{"compound": "AuIrSr₃", "space_group": "C2/m", "method": "DFT-r2SCAN", "per-atom electron population of the occupied Ir(5d) states": 8.4, "occupied Ir 5d band centre relative to E_F [eV]": -2.70, "per-atom electron population of the occupied Au(5d) states": 9.9, "occupied Au 5d band centre relative to E_F [eV]": -4.55}
{"compound": "CoO", "space_group": "R-3m", "method": "r2SCAN+U", "per-atom electron population of the occupied Co(3d) states": 7.2, "barycentre of the filled part of the Co 3d band referenced to the valence band edge E_v [eV]": -2.92, "per-atom electron population of the occupied O(2p) states": 5.3, "barycentre of the filled part of the O 2p band referenced to the valence band edge E_v [eV]": -3.70}